[DFT-r2SCAN] CeLi2Se4Th in P2/m, #10: Li–Se nearest-neighbor distance = 2.84 Å, Th–Se nearest-neighbor distance = 2.93 Å, Ce–Se nearest-neighbor distance = 2.99 Å
[r2SCAN+rVV10] BaBr5Cs2In in Cmc21, #36: size of the In NMR quadrupolar coupling CQ = 108 MHz, highest In NQR frequency = 18.0 MHz
[DFT-HSE06] I4LiPu in P2/m, #10: theoretical Eg = 2.7 eV
[DFT-r2SCAN] CSb2Sc4 in I4/mmm, #139: average Sc Bader charge = 1.53 e, average C Bader charge = -2.29 e, average Sb Bader charge = -1.91 e
[DFT-r2SCAN] Co3S2Se2V in Cmm2, #35: EFG Vzz (V) = -1.64 ×10²¹ V/m², (Vxx − Vyy)/Vzz at the V site = 0.74, size of the V NMR quadrupolar coupling CQ = 2.06 MHz, highest V NQR frequency = 0.416 MHz, EFG Vzz (Se) = -7.15 ×10²¹ V/m², (Vxx − Vyy)/Vzz at the Se site = 0.40
[DFT-r2SCAN] MnRuSi2Y2 in P-4m2, #115: volume magnetization μ0M = 0.33 T, spin polarization P at the Fermi energy = 14 %
[DFT-r2SCAN] AgAl2Sc2 in C2/m, #12: Ag–Al nearest-neighbor distance = 2.58 Å, Sc–Al nearest-neighbor distance = 2.89 Å
[DFT-HSE06] Bi3O6Y in R-3, #148: theoretical minimum direct energy gap = 3.61 eV, theoretical band gap with SOC = 3.21 eV, theoretical lowest direct bandgap including spin-orbit interaction = 3.33 eV
[DFT-r2SCAN] EuIn in P4/mmm: formation energy per atom = -0.6 eV per atom
[DFT-r2SCAN] AlNa2S5U in Cmc21, #36: Al–S nearest-neighbor distance = 2.14 Å, U–S nearest-neighbor distance = 2.45 Å, Na–S nearest-neighbor distance = 2.82 Å
[r2SCAN+rVV10] AuLaSrTe3 in Cmcm, #63: ∂Eg/∂p = -35.4 meV/GPa, theoretical volume deformation potential of the band gap aV = 1.42 eV, theoretical volume deformation potential of the minimum direct band gap = 0.80 eV, bulk modulus B = 40.3 GPa
[r2SCAN+rVV10] CaGaIrSr in R3m, #160: σ_abs/V for a small spherical nanoparticle in water at λ = 400–700 nm = 25 μm²/μm³, σ_abs/V for a small spherical nanoparticle in water at λ = 700–1350 nm = 13 μm²/μm³
[DFT-r2SCAN] BaCuMnSe3 in Cmcm: product of resistivity and electron mean free path along the least favourable axis = 55.1 ×10⁻¹⁶ Ω m², spin polarization P of the electric current = 92 %
[DFT-r2SCAN] ordered Hf0.5Zr0.5Sb0.5As0.5 in P63mc, #186: Hf 5d electron count per atom (filled states) = 3.1, normalized first moment of the occupied Hf 5d projected density of states about EF = -3.05 eV, Zr 4d electron count per atom (filled states) = 3.2, normalized first moment of the occupied Zr 4d projected density of states about EF = -2.75 eV, Sb 5s electron count per atom (filled states) = 1.5, normalized first moment of the occupied Sb 5s projected density of states about EF = -9.97 eV
[DFT-r2SCAN] FeGa2MnRu4 in P4/mmm, #123: max. atomic-sphere spin moment ms = 3.08 μ_B
[DFT-r2SCAN] Mg2NiGa in P63/mmc: imaginary part of the interband dielectric function at 0.5 eV = 26, imaginary part of the interband dielectric function at 0.75 eV = 31, imaginary part of the interband dielectric function at 1 eV = 15, imaginary part of the interband dielectric function at 1.25 eV = 14, imaginary part of the interband dielectric function at 1.5 eV = 25, imaginary part of the interband dielectric function at 2 eV = 21
[DFT-HSE06] Br8Na2PuTl in P2/m, #10: theoretical Eg = 1.7 eV
[DFT-r2SCAN] CuPd2S4 in Fd-3m, #227: Cu–S nearest-neighbor distance = 2.28 Å, Pd–S nearest-neighbor distance = 2.42 Å
[DFT-r2SCAN] SmTlZn in P63/mmc, #194: imaginary part of the interband dielectric function at 3 eV = 14, imaginary part of the interband dielectric function at 5 eV = 8.4
[r2SCAN+rVV10] C13H9BrN2 in P-1: stiffness matrix element C11 = 19.3 GPa, stiffness matrix element C12 = -0.5 GPa, stiffness matrix element C13 = 3.7 GPa, stiffness matrix element C22 = 69.1 GPa, stiffness matrix element C23 = 5.6 GPa, stiffness matrix element C33 = 26.4 GPa
[DFT-r2SCAN] Ca2ZnP2 in P21/c: average volume per atom = 22 Å³/atom
[r2SCAN+rVV10] NaPRaS4 in P21/m, #11: electron density-of-states effective mass = 1.2 mₑ, NC (300 K) = 3.2e+19 cm⁻³, CB1–CB2 separation = 0.66 eV, hole effective mass mp* = 1.2 mₑ, density of states effective mass of holes = 2.6 mₑ, valence band effective density of states Nv at 300 K = 1.1e+20 cm⁻³
[DFT-r2SCAN] Y2W4Al3C3 in C2/c: Fermi-level density of states g(EF) in the presence of SOC = 0.49 per eV per atom, cohesive energy Ec including the spin-orbit interaction = 6.36 eV per atom
[DFT-r2SCAN] GdGe2Pt2 in P4/nmm, #129: max. atomic-sphere spin moment ms = 7.10 μ_B